Calculated properties

Crystal  Space group  Case  Theory  Remark  Result
antiparallel bilayer of CdI2-type ZnBr2 on SnS2 in AbC CbA stacking  -  bottom-up stacking notation, uppercase anions, strained into a commensurate 1×1 cell  rev-vdW-DF2  not checked against measurements; sensitive to the choice of valence shells  E − E(AbC AcB) 63.75 meV per unit cell; vertical distance between the nearest atomic planes of adjacent layers 3.754 Å
tetragonal TiSrO₃  I4/mcm  point defect Tc(Ti), charge +1, spin 1, about C1 symmetry, nucleus: O with 1 Ti at 1.90 Å, 1 Tc at 2.01 Å and 2 Sr at 2.71 to 2.75 Å, 2.01 Å from the atom with the most spin  DD-PBE0 on HSE06 geometries  some of the distortion may be the host's own  a_iso(¹⁷O) 0.98 MHz; A_dip(¹⁷O) (A∥ = A_iso + 2A_dip) 2.47 MHz; eQV_zz/h at the ¹⁷O nucleus -2.86 MHz; Voronoi spin population of the atom 0.071 electrons
ZnO  -  Ga(Zn)-Na(Zn), q = 0, point group C1  HSE06 at r²SCAN's lattice  the defect has a further local mode, which wasn't calculated  average Na–O bond length over 4 bonds to the defect Na 2.183 Å
4H-SiC  P6₃mc  Cl(C)-Si(C), 4H polytype, charge +2, spin 1/2, on the hexagonal site of C and the quasi-cubic site of C, about Cs symmetry, nucleus: C with 4 Si at 1.84 to 1.88 Å, 1.84 Å from the atom with the most spin, mean of 2 alike  DD-PBE0 on HSE06 geometries  -  carbon-13 contact hyperfine coupling 22.8 MHz; axial component b of the carbon-13 hyperfine tensor (A∥ = a + 2b) 1.86 MHz; Voronoi spin population of the atom 0.026 electrons
diamond cubic Si  Fd-3m  Te on Si's site next to Te on Si's site, net spin 0 μB at charge +2 and 1 μB at charge +1  DD-r²SCAN  it has rearranged away from the named sites  (+2/+1) CTL above the VBM 0.75 eV; (+2/+1) CTL below the CBM 0.40 eV
luzonite Ga3AlAs4  P-43m  Mo on Al's site, an ordered alloy  HSE06  -  Mo–As nearest-neighbour bond length for charge +1 2.47 Å; Mo dopant offset from the lattice site at q = +1 0.02 Å; Mo–As nearest-neighbour bond length for charge 0 2.46 Å; Mo dopant offset from the lattice site at q = 0 0.01 Å; Mo–As nearest-neighbour bond length for charge -1 2.44 Å; Mo dopant offset from the lattice site at q = -1 0.01 Å
NbB2  P6/mmm  Sn migration by the vacancy mechanism, on Nb's site, paired with a vacancy of Nb  PBEsol on r²SCAN geometries  not checked against measurements; activation energies built on it missed their lab check  Em in the (001) plane 5.19 eV; upper limit on the migration energy for diffusion in all three dimensions 8.40 eV; highest saddle-point energy for solute jumps, relative to the most stable solute–vacancy pair 0.98 eV
reconstructed F-terminated a-Al₂O₃ surface  -  one impact of a neutral 25 eV Ar atom, normal incidence, impact line 0.41 Å from an Al atom 1.6 Å below the top and 1.94 Å from an O atom 0.8 Å below the top, slab at 0 K  r²SCAN molecular dynamics  not checked against measurements; one trajectory, not a mean; a learned potential made the glass  kinetic energy of the reflected argon atom 1.51 eV; final-to-initial energy ratio of scattered Ar 6.0 %; polar exit angle θf of scattered Ar, measured from the normal 40 deg; angle between the incoming and outgoing velocity vectors of the reflected argon 140 deg